| formula | case | theory | kinetic energy of the OH along the normal (at 6.06 fs) [eV] | kinetic energy of the OH along the normal (at 12.74 fs) [eV] | kinetic energy of the OH along the normal (at 20.37 fs) [eV] | kinetic energy of the OH along the normal (at 27.59 fs) [eV] | kinetic energy of the OH along the normal (at 38.09 fs) [eV] | kinetic energy of the OH along the normal (at 49.99 fs) [eV] |
|---|---|---|---|---|---|---|---|---|
| hydroxylated monoclinic ZrO2(001) with 7.5 bridging OH per nm² | recoil ejection of OH from the surface, one run with OH recoiling as a unit at an initial 7.275 eV along the outward normal, bound to the surface by 2 O–Zr bonds, its O starting 0.48 Å below the uppermost atom, 1.07 nm² supercell at 0 K | r²SCAN molecular dynamics | 6.31 | 4.73 | 3.45 | 2.66 | 1.93 | 1.46 |